r2SCAN meta-GGA gives an O vacancy with added 2 H near the interface of HfO2 on Si(001) (1.1 Å into the amorphous HfO2 from interface 1, the upper (001) face of Si against HfO2) (remark: one site in one model; not checked against measurements) a total energy gain from adding 2 free H atoms, charge state 0 throughout of 4.78 eV, a binding energy relative to 2 free H atoms (positive if bound), Fermi level at the VBM of Si of 6.09 eV, a binding energy relative to 2 free H atoms (positive if bound), Fermi level at mid-gap of Si of 5.33 eV and an energy released on binding 2 free H atoms, E$_F$ = E$_{CBM}$ of Si of 4.78 eV.

HISS gives an Al vacancy with added 2 H near the interface of amorphous Al2O3 on amorphous InGaZnO4 (1.8 Å into the amorphous Al2O3 from interface 1) (remark: one site in one model; not checked against measurements) a total energy gain from adding 2 free H atoms, charge state 0 throughout of 10.53 eV, a total energy gain from adding 2 free H atoms, charge state -1 throughout of 10.53 eV, a binding energy of 2 H relative to free atoms (positive = bound), with the Fermi level at the valence band maximum of amorphous InGaZnO$_4$ of 11.66 eV and a total binding energy with respect to 2 isolated H atoms (positive = stable), Fermi level at the middle of the a-InGaZnO$_4$ band gap of 10.53 eV.

HISS predicts that V_O–2H complex near the interface of a-HfO$_2$ on a-SiO$_2$ (2.0 Å from interface 1 on the amorphous HfO$_2$ side) (remark: one site in one model; the defect moves or rebonds away from this site; a lower structure may be missing; the passivant doesn't stay bonded at the defect; an unsure charge correction; not checked against measurements) has a binding energy of 2 H relative to free atoms (positive = bound), with the Fermi level at the valence band maximum of amorphous HfO$_2$ of 10.84 eV.

HISS gives an S vacancy with added 2 H near the interface of amorphous HfO2 on monolayer MoS2 (1.5 Å into the monolayer MoS2 from interface 1) (remark: one site in one model; the passivant doesn't stay bonded at the defect; its depth differs with its charge; not checked against measurements) a binding energy (positive if bound) relative to 2 free H atoms (Fermi level at the VBM of monolayer MoS2) of 9.39 eV.